When the reaction Rh(EtCp)(cod)* → Rh(cyclo[C(CHCH3)CHCHCHCH])(cod)* + H* on Rh(211) (cod: 1,5-cyclooctadiene) is calculated with harmonic transition-state theory on RPBE//rev-vdW-DF2 (remark: an adsorbate's ring lies on the surface, and has nearly left its metal; the reactant is unbound in this method, so this means little), the log10 of the forward rate constant in s⁻¹ at 200 °C is 6.1, the log10 of the forward rate constant in s⁻¹ at 300 °C is 7.3 and the log10 of the forward rate constant in s⁻¹ at 400 °C is 8.1. When the Hf(NH2)F + H → Hf(NH2) + HF reaction with all species adsorbed on Hf/N-terminated HfN(100) is calculated with harmonic transition-state theory on RPBE//rev-vdW-DF2 (remark: freeing the products takes more than this barrier; the path's real top is probably higher; only an estimate, as no saddle converged; a reactant or product has no intact minimum), the log10 of the forward reaction rate per site in s⁻¹ at unit coverages and 200 °C is -18.2, the log10 of the forward reaction rate per site in s⁻¹ at unit coverages and 300 °C is -12.5 and the log10 of the forward reaction rate per site in s⁻¹ at unit coverages and 400 °C is -8.5. When Ru(CH2CHCHCH2)(CO)3(a) → Ru(CH2CHCHCH2)(CO)2(a) + CO(a) on hydrogen-precovered ruthenium (0001) at 10.1 H nm⁻² (periodic surface cell of 1.59 square nanometres) is calculated with harmonic transition-state theory on RPBE//rev-vdW-DF2 (remark: a ligand is bound by another atom than usual; the search may have missed a lower arrangement of the layer; may be too fast, as any rise to the separated fragments isn't counted), the log10 of the forward rate constant in s⁻¹ at 200 °C is 10.1, the log10 of the forward rate constant in s⁻¹ at 300 °C is 10.6 and the log10 of the forward rate constant in s⁻¹ at 400 °C is 11.0. When the dissociation of adsorbed (CH3)2NNH2 into adsorbed CH3N(CH2)NH2 and H on Ir(111) with 1.9 preadsorbed Cp ligands per nm² (periodic surface cell of 1.61 square nanometres) is calculated with harmonic transition-state theory on r2SCAN+rVV10//rev-vdW-DF2 (remark: the same calculation in rev-vdW-DF2 missed its lab check on clean surfaces' barriers; the layer has a lower arrangement that the search missed; may be too fast, as any rise to the separated fragments isn't counted), the log10 of the forward rate constant in s⁻¹ at 200 °C is 6.1, the log10 of the forward rate constant in s⁻¹ at 300 °C is 7.3 and the log10 of the forward rate constant in s⁻¹ at 400 °C is 8.1.